In2B2As3Sb (Cm), (010) surface, 3.7 Å film by EV93 → E_vac − E_CBM 3.53 eV
YKFr2Br6 (#225), (110) surface, 8.2 Å thick layer by GGA-PBEsol → theoretical minimum direct band gap 4.089 eV
ZnB2C8N8 (#164) by HSE06+D3 → lattice parameter along the a axis 7.496 Å, cell length c 5.978 Å, crystal density 1.685 g cm⁻³, mean NN distance 1.246 Å, mean layer spacing 5.978 Å
Ge3Si11 (Cm), Mg substituting for Si (site 4 of 11), 3.03% Mg by r²SCAN → lattice parameter along the a axis 16.95 Å, unit-cell parameter b 3.897 Å, cell length c 9.546 Å, mean dopant–neighbour distance over the 4 closest atoms 2.553 Å, volumetric strain based on volume per atom 1.328 %
Ga2Ir4ScMg (#123), neutral gallium-on-magnesium antisite (Ga_Mg), 32-atom cell, chemical potentials of the pure elements by HSE (remark: doubtful: it includes the strain energy of another functional's geometry) → E_f -0.43 eV
Ag2Au9Pd (#123), substitutional zinc impurity at the gold site (Zn_Au) (site 3 of 4), 1 out of 36 by GGA-PBEsol → substitution energy -0.40 eV
Ga4Co2RuY (#166), (10-10) surface, 3.5 Å thick layer by LDA → DOS within ~0.2 eV of EF 0.980 states/eV per atom, electron spin polarization in an energy window around EF -37.61 %, maximum spin magnetic moment on a single atom 1.054 μ_B
Au4Pd4Cr (#139), neutral boron in an interstitial position (B_i), supercell of 27 atoms by r2SCAN-L (remark: not the ground state; doubtful) → net μ_spin per cell 11.68 μ_B
AlCs6Sb3 (#11), (010) surface, 9.7 Å thick layer by r²SCAN → ionization potential 2.13 eV
Zn3Zr (#194) by r²SCAN → DOS within ~0.4 eV of EF 0.372 states/eV per atom
NiCN2 (#63) by vdW-DF-C09 → maximum spin magnetic moment on a single atom 1.110 μ_B
AlCu2Ta (#123) by HSE (remark: doubtful: it includes the strain energy of another functional's geometry) → heat of formation -0.09 eV atom⁻¹